Calculated properties

- La4SiO8 in C2/m, no. 12: SevenNet-0 (machine-learned potential) (remark: without LO-TO splitting) maximum zone-center phonon frequency (no LO-TO splitting) 936 1/cm
- Cu2GeSSe2 in Cmc21: PET-MAD-S 1.6 (machine-learned potential) lowest q = 0 optical phonon frequency ν_opt (minus sign if imaginary) 52.51 1/cm
- BaCa2GaO4F in I4/mcm, no. 140: HSE06 theoretical bandgap 5.90 eV
- Sc3Sb2Te in P-3m1: r2SCAN E_f -1.22 eV/atom